DFT results

CoCu in P-6m2 by WC → magnetic moment 0.84 μB/atom
PdV2O4 in Imma by PBE+U → magnetic moment 0.29 μB/atom
Mn20Ni3C6 in R3m by PBE → magnetic moment 0.29 μB/atom
Rb2Mn3Ge5O14 in P1 by r²SCAN → magnetic moment 0.21 μB/atom